BaAl2ZrO6(001) (space group P-1), sites: 1 | the study of adsorption in the RPA (on RPBE's orbitals and r2SCAN's structures) | adsorption energy of F in the RPA: 2.23 eV